Simulation summary

[HSE06 ΔSCF on r²SCAN+rVV10 geometries] dried a-SiO2 with strained, exposed Si atoms and 1.4 free OH groups per nm², C atom (in C6H10; bonded to 3 H and C; one of 2 alike) of reacted 3-hexyne (inserted into a surface Si-O bond), coverage 0.69 per nm² (remark: not checked against measurements; one small patch, and a learned potential made the glass; the surface is metastable, as it has a lower form; other products may be lower): core-level C 1s binding-energy shift (relative to C bonded to 3 H and C in gaseous hexyne) = -0.15 eV
[HSE06 ΔSCF on r²SCAN+rVV10 geometries] monoclinic HfO2(-111) hydroxylated to 2.3 bridged and 2.3 terminal OH groups/nm², C atom (in C9H17HfN2O3; bonded to 2 H, N and O) of the adsorbed product of the step O-Hf(C5H5)(NMe2)2* + O3 → O-Hf(C5H5)(NMe2)(NMeCH2-OOOH)* (earlier: HfCp(NMe2)3 binds at O-H and loses NMe2 as HNMe2), coverage 0.76 per nm² (remark: not checked against measurements; the product may have lower forms): C 1s core-level shift relative to C bonded to 3 H and one N in gas-phase CpHf(NMe2)3 = 1.43 eV
[PBEsol ΔSCF on r²SCAN+rVV10 geometries] OH-terminated amorphous Al2O3 (7.2 OH nm⁻²), C atom (bonded to 2 O and C) of intact adsorbed EtCOOH, coverage 0.90 per nm² (remark: not checked against measurements; one small patch, and a learned potential made the glass; the surface is metastable, as it has a lower form; less sure, as electrons probably drifted into a level that the hole pulls down): core-level C 1s binding-energy shift (relative to C bonded to 2 O and C in gaseous EtCOOH) = -0.15 eV
[PBEsol ΔSCF on r²SCAN+rVV10 geometries] pristine ruthenium (0001) substrate, C atom (in C6H18HfN3; bonded to 3 H and N; C-N 1.44 Å) of the adsorbed product of the step Hf(NMe2)4 → Hf(NMe2)3* + NMe2*, coverage 0.99 per nm² (remark: not checked against measurements; the product may have lower forms; the hole is probably overscreened in this small cell; a charge-transfer final state, so the main line may lie higher): C 1s CLS (reference: C bonded to 3 H and N in gaseous Hf(NMe2)4, adsorbate-free surface WF added) = -0.17 eV